crystal  space group  theory  mean Bader charge (Y) [e]  mean Bader charge (Zr) [e]  mean Bader charge (O) [e]
O$_{12}$Y$_6$Zr  R$\bar{3}$  DFT-r2SCAN  2.24  2.67  -1.34